Calculated properties

| crystal | symmetry | case | theory | remark | result |
|---|---|---|---|---|---|
| CuAu-type GaInAs2 | - | Ga vacancy defect, M_tot = 1 μ_B at q = -2, M_tot = 0 μ_B at q = -3 | HISS + one-dimensional multiphonon theory with HSE06 coupling | depends on where the coupling is taken; such values missed their lab check badly, and real capture can be far faster | direct non-radiative multiphonon capture cross-section for electrons at 300 K, defect initially in charge state -2 4.3e-18 cm² |
| gaseous pyridine | - | C atom (bonded to H and 2 C; the lower in binding energy of 2 such; one of 2 alike), isolated, in vacuum | r²SCAN+rVV10 | - | C–H bond length 1.08 Å; C-C bond distance 1.39 Å |
| amorphous In-Ga-Zn oxide (In:Ga:Zn = 10:1:1) | - | O vacancy (charge +1; the missing O was bonded to 2 Ga and 1 Zn; nearest metals Ga at 1.8 Å, Ga at 1.9 Å, Zn at 2.1 Å, Ga at 3.2 Å and In at 3.5 Å) | LAK on r²SCAN geometries | not checked against measurements; a learned potential made the glass; it may ionize in a larger cell; this form is never the stable one in HSE06 | rms EPR linewidth ΔB_rms (whole pattern, In, Ga and H hyperfine structure) 43.4 mT; overall ESR hyperfine broadening from In, Ga and H nuclei (standard deviation σ, single dominant nucleus excluded) 32.8 mT; spin participation ratio (as a fraction of a cell of about 180 atoms) 0.065 |
| product complex for the gas-phase ligand-exchange reaction ReF6 + Al(CH3)3 → Re(CH3)F5 + Al(CH3)2F | - | total electron spin 1/2 | r²SCAN-D4//ωB97X-D3(BJ) | not checked against measurements; strong spin-orbit coupling is left out | ΔH(298 K) relative to separated reactants -193.0 kJ mol⁻¹ |
| amorphous HfO2 with 6.7 OH per 100 Å² of surface | - | reaction O-[C4H12NSi]* + Hf(NMe2)4 → O-Hf(NMe2)3* + [C4H12NSi]NMe2 (Hf(NMe2)4 = tetrakis(dimethylamido)hafnium) at a full inhibitor layer of bis(dimethylamino)dimethylsilane (bound by SiMe2(NMe2)2 + H* → SiC4H12N* + C2H7N; 1.7 per nm²), surface cell area 1.19 nm², p = 10 Pa | transition-state theory on optB88-vdW//r²SCAN+rVV10 | not checked against measurements; a higher saddle may lie on the way; an unconfirmed saddle; one patch of a glass that a learned potential made; other bonds change too; with estimated vibrations | log10 of the rate constant from the adsorbed state in s⁻¹ at 250 °C -10.6 |
| reaction MoO(PhEt)* → Mo(PhEt)* + O* on Mo(111) | - | PhEt: ethylbenzene | harmonic transition-state theory on RPBE//rev-vdW-DF2 | - | log10 k_fwd (s⁻¹) at 200 °C 7.3; log10 k_fwd (s⁻¹) at 300 °C 8.4; log10 k_fwd (s⁻¹) at 400 °C 9.1; log10 of the reverse rate constant in s⁻¹ at 300 °C, per site at unit coverages 5.6 |
| α-Nb2C | Pnma | r2SCAN-relaxed structure, b < c < a | HSE06 + Boltzmann transport with a constant mean free path | the same calculation in r2SCAN missed its lab check | ordinary low-field Hall coefficient R_H for B ∥ a at 295 K (negative for electrons) -12.7 ×10⁻¹⁰ m³/C; ordinary R_H (B ∥ b, B → 0, 295 K) -23.3 ×10⁻¹⁰ m³/C; ordinary weak-field Hall coefficient at 295 K with the field along the c axis (negative for electron-like carriers) -8.64 ×10⁻¹⁰ m³/C; ordinary Hall coefficient R_0 in the weak-field limit at 295 K, averaged over directions (negative for electron-like carriers) -14.9 ×10⁻¹⁰ m³/C |
| amorphous In-Zn mixed oxide with a molar In-to-Zn ratio of 1:1 | - | O atom (bonded to 1 In and 3 Zn at 1.97 to 2.11 Å), quenched structure 2, no defects | r²SCAN with semicore states | such values missed their lab check; a learned potential made the glass | ¹⁷O quadrupolar coupling constant C_Q -4.26 MHz |
| amorphous phase of InGaZnO4 (3 K/ps quench) | - | In atom (bonded to 5 O; 2.65 Å from the defect) at interstitial H (charge -1; as a hydroxyl; nearest metals Ga at 2.4 Å, In at 2.7 Å, Ga at 2.7 Å, In at 2.9 Å and Ga at 3.2 Å) | HSE06 on r²SCAN geometries | such values missed their lab check, which had only other elements; a learned potential made the glass; it may ionize in a larger cell; metals trap two of the electrons, and in HSE06 such forms are almost never as stable as charge +1 | ¹¹⁵In NQCC (C_Q) 191 MHz |
| CCHCCH2O on Ru(10-11) | - | - | rev-vdW-DF2 | - | adsorbate net charge from Bader charge analysis -1.23 e; adsorption-induced work function shift Δφ for a surface area of 0.93 nm² per adsorbate -0.58 eV; largest harmonic frequency of the adsorbed species 3008 cm⁻¹ |
| MgO | - | interstitial O, most stable geometry for each charge state | HSE06 hybrid DFT | not checked against measurements | (0/2-) level relative to the valence band maximum 4.97 eV; pressure coefficient of the (0/-2) transition level relative to the valence band maximum 47 meV/GPa; pressure coefficient of E_C − ε(0/-2) 18 meV/GPa |
| Ti(NMe2)4 adsorbed on 4H-SiC(0001), with one H on each top Si atom | - | molecularly adsorbed at 1.02 per nm² | r²SCAN+rVV10 | - | nearest nonbonded approach of adsorbate H to surface H 2.31 Å; largest Δr(Ti–N) upon adsorption -0.013 Å; largest Δr(C–H) upon adsorption 0.012 Å |